Formula & Symmetry & Case & Method & DP constant for holes [eV] \\
\hline
BeCdSi2As4 & #82 & - & strained cells' levels (r2SCAN, without spin-orbit coupling) & 2.4 \\
ZnAlAsS & #160 & - & strained cells' levels (r2SCAN, without spin-orbit coupling) & 3.8 \\
SiSe (silicon monoselenide) & #36 & - & strained cells' levels (r2SCAN, without spin-orbit coupling) & 1.6 \\
Ba11(CN2)2N6 & #34 & temperature: 900, bands: hse06, carriers: holes, doping: 19 & strained cells' levels (r2SCAN, without spin-orbit coupling) & 0.8 \\
Sb2Te2S & #166 & - & strained cells' levels (r2SCAN, without spin-orbit coupling) & 5.8 \\
BeCdSi2P4 & #82 & - & strained cells' levels (r2SCAN, without spin-orbit coupling) & 2.4 \\
Ag2BeGeSe4 & #82 & - & strained cells' levels (r2SCAN, without spin-orbit coupling) & 2.2 \\
Ag2InGaTe4 & #82 & - & strained cells' levels (r2SCAN, without spin-orbit coupling) & 2.7 \\